First-principles data

crystal; space group; case; method; remark; total magnetic moment per atom [μB/atom]
CdCo2O3; C2/m; -; PBEsol+U; -; 0.0
CsMnBi; P4/nmm; on the lattice of RbMnBi; LAK; -; 0.0
Sr2ScReO6; Fm-3m; +2.25% biaxial strain in the (001) plane; PW91; doubtful; 0.1
FeCoC2O6; R-3; -; PBE; -; 0.7
BaSrMnWO6; F-43m; -; PBE+U; -; 0.5
TiVO4; P21/c; -; LAK; -; 0.2
LiMnO2; P-1; -; r2SCAN; -; 0.0
BaTi3O6; P4/mmm; -; r2SCAN; -; 0.2
Hf2CoPt3Si4; C222; -; PBE; -; 0.1
V3Al; Pm-3n; spins ferromagnetic; PBE; -; 0.2
AlBiFe2O6; R3; -; r2SCAN; -; 0.0
HFeO2; C2/c; -; HSE06; -; 0.0